Crystal  Space group  System  Theory  Result
CoNi2Ga2Ge  Amm2  spin-orbit: if heavy  DFT (r2SCAN)  phonon-limited electrical resistivity at 300 K in the lowest-resistivity direction 2.64 micro-ohm cm; ratio of the resistivity along the least conductive direction to that along the most conductive 14.48; phonon-limited resistivity at 77 K from the Ziman formula (r2SCAN, including any spin-orbit correction) 0.97 micro-ohm cm; d ln ρ_e-ph/dT at T = 300 K (r2SCAN, SOC-corrected where applicable) 0.368 % per K; Drude momentum relaxation time of electrons at 300 K in r2SCAN, with any spin-orbit coupling correction included 26.0 fs; Drude plasma energy at the r2SCAN level, with any correction for the spin-orbit interaction 5.26 eV
GeAsTe3  P2_1/m  -  DFT (PBEsol)  phonon-limited electrical resistivity at 300 K in the lowest-resistivity direction 55.44 micro-ohm cm; ratio of the resistivity along the least conductive direction to that along the most conductive 3.31; ρ_ph(77 K) from Ziman's resistivity formula 19.76 micro-ohm cm; phonon-limited temperature coefficient of resistivity α (300 K) 0.342 % per K; Drude transport lifetime τ_tr at T = 300 K 6.3 fs; DFT-PBEsol intraband plasma frequency 2.94 eV
CaCoGa2Al4  P4/mmm  -  DFT (r2SCAN)  phonon-limited electrical resistivity at 300 K in the lowest-resistivity direction 12.40 micro-ohm cm; ratio of the resistivity along the least conductive direction to that along the most conductive 1.64; phonon contribution to the resistivity at 77 K (Ziman formula, r2SCAN meta-GGA) 1.70 micro-ohm cm; r2SCAN relative temperature coefficient of the electron-phonon resistivity, d(ln ρ)/dT, at 300 K 0.385 % per K; Drude relaxation time at 300 K (r2SCAN) 13.4 fs; Drude plasma frequency calculated with r2SCAN 5.06 eV
Fe2NiPt  P4/mmm  -  DFT (PBEsol)  phonon-limited electrical resistivity at 300 K in the lowest-resistivity direction 3.57 micro-ohm cm; average current spin polarisation with electron–phonon scattering alone 74 %; magnitude of the mean phonon-limited current spin polarization 74 %; phonon-limited current spin polarization P, maximized over direction 75 %
Ti2SiC MAX phase  -  spin-orbit: if heavy  DFT (r2SCAN)  phonon-limited electrical resistivity at 300 K in the lowest-resistivity direction 17.04 micro-ohm cm; ratio of the resistivity along the least conductive direction to that along the most conductive 1.11; phonon-limited resistivity at 77 K from the Ziman formula (r2SCAN, including any spin-orbit correction) 1.91 micro-ohm cm; d ln ρ_e-ph/dT at T = 300 K (r2SCAN, SOC-corrected where applicable) 0.413 % per K; Drude momentum relaxation time of electrons at 300 K in r2SCAN, with any spin-orbit coupling correction included 12.4 fs; Drude plasma energy at the r2SCAN level, with any correction for the spin-orbit interaction 4.74 eV
KZr5N6  P-6m2  -  DFT (r2SCAN)  phonon-limited electrical resistivity at 300 K in the lowest-resistivity direction 90.79 micro-ohm cm
Mg2InB2  P6_3/mmc  spin-orbit: if heavy  DFT (r2SCAN)  phonon-limited electrical resistivity at 300 K in the lowest-resistivity direction 8.35 micro-ohm cm; ratio of the resistivity along the least conductive direction to that along the most conductive 2.93; phonon-limited resistivity at 77 K from the Ziman formula (r2SCAN, including any spin-orbit correction) 1.84 micro-ohm cm; d ln ρ_e-ph/dT at T = 300 K (r2SCAN, SOC-corrected where applicable) 0.389 % per K; Drude momentum relaxation time of electrons at 300 K in r2SCAN, with any spin-orbit coupling correction included 12.9 fs; Drude plasma energy at the r2SCAN level, with any correction for the spin-orbit interaction 5.96 eV
ScZrN2  I4_1/amd  -  DFT (PBEsol)  phonon-limited electrical resistivity at 300 K in the lowest-resistivity direction 10.64 micro-ohm cm; ratio of the resistivity along the least conductive direction to that along the most conductive 1.32; ρ_ph(77 K) from Ziman's resistivity formula 0.54 micro-ohm cm; phonon-limited temperature coefficient of resistivity α (300 K) 0.491 % per K; Drude transport lifetime τ_tr at T = 300 K 10.5 fs; DFT-PBEsol intraband plasma frequency 6.34 eV